formula  case  theory  remark  defect-induced band shift relative to the Fermi level in cation plane 7 [eV]  defect-induced band shift relative to the Fermi level in cation plane 8 [eV]
a shorted capacitor of wurtzite Al0.67Sc0.33N (0001) between Pt(111) electrodes  8 cation planes thick, ordered alloy with zigzag chains of the rarer cation, fcc Pt strained to fit the film, abrupt single-domain model, polarized from bottom to top, with one added N atom in the top electrode, one per 55 Å², neutral cell, planes counted from the interface that the polarization points away from  r2SCAN+rVV10  not checked against measurements  -0.21  -0.15